Computed values

an independent-particle absorption spectrum (r2SCAN, shifted to HSE06's gap) predicts that MgAgF<sub>5</sub> (space group P2<sub>1</sub>/m) has a double refraction for 589 nm light of 0.467, a refractive index at 589 nm of 1.71 and a calculated optical absorption edge minus bandgap of 0.06 eV.
an independent-particle absorption spectrum (r2SCAN, shifted to HSE06's gap) predicts that RbMoAsO6 (space group Ima2) has a double refraction for 589 nm light of 0.099, a refractive index at 589 nm of 2.23 and a calculated optical absorption edge minus bandgap of 0.02 eV.
DFT-r2SCAN predicts that NaCs<sub>2</sub>Sb (space group P6<sub>3</sub>/mmc) (gap: own, wavelength: 589, thickness: 500) has a double refraction for 589 nm light of 0.663.
an independent-particle absorption spectrum (r2SCAN+rVV10, shifted to HSE06's gap) gives ZnNa<sub>2</sub>NCl (space group P4/mmm) a double refraction for 589 nm light of 0.372, a refractive index at 589 nm of 1.99 and a calculated optical absorption edge minus bandgap of 1.29 eV.
an independent-particle absorption spectrum (r2SCAN, shifted to HSE06's gap) gives NaTi2(AsO4)3 (space group R-3c) a double refraction for 589 nm light of 0.002, a refractive index at 589 nm of 1.88 and a calculated optical absorption edge minus bandgap of 0.38 eV.
an independent-particle absorption spectrum (r2SCAN, shifted to HSE06's gap) predicts that MoKSbO<sub>6</sub> (space group Ima2) has a double refraction for 589 nm light of 0.048, a refractive index at 589 nm of 2.01 and a calculated optical absorption edge minus bandgap of 0.06 eV.
an independent-particle absorption spectrum (r2SCAN+rVV10, shifted to HSE06's gap) gives ICl (space group P2<sub>1</sub>/c) a double refraction for 589 nm light of 0.773, a refractive index at 589 nm of 2.58 and a calculated optical absorption edge minus bandgap of 0.20 eV.
an independent-particle absorption spectrum (r2SCAN, shifted to HSE06's gap) gives double perovskite ReSr<sub>2</sub>LiO<sub>6</sub> (space group Fm-3m) a double refraction for 589 nm light of 0.000, a refractive index at 589 nm of 2.36 and a calculated optical absorption edge minus bandgap of 0.36 eV.
an independent-particle absorption spectrum (r2SCAN+rVV10, shifted to HSE06's gap) gives K<sub>2</sub>Te<sub>2</sub>Se (space group Immm) a double refraction for 589 nm light of 1.897, a refractive index at 589 nm of 4.42 and a calculated optical absorption edge minus bandgap of 0.50 eV.
an independent-particle absorption spectrum (r2SCAN+rVV10, shifted to HSE06's gap) predicts that SnHg<sub>2</sub>F<sub>4</sub> (space group I4/m) has a double refraction for 589 nm light of 0.554, a refractive index at 589 nm of 2.42 and a calculated optical absorption edge minus bandgap of 0.07 eV.
an independent-particle absorption spectrum (r2SCAN+rVV10, shifted to HSE06's gap) gives SnSO<sub>4</sub> (space group Pnma) a double refraction for 589 nm light of 0.038, a refractive index at 589 nm of 1.89 and a calculated optical absorption edge minus bandgap of 0.24 eV.
an independent-particle absorption spectrum (r2SCAN, shifted to HSE06's gap) predicts that K<sub>3</sub>Nb<sub>3</sub>O<sub>12</sub>B<sub>2</sub> (space group P31m) has a double refraction for 589 nm light of 0.001, a refractive index at 589 nm of 2.03 and a calculated optical absorption edge minus bandgap of 0.64 eV.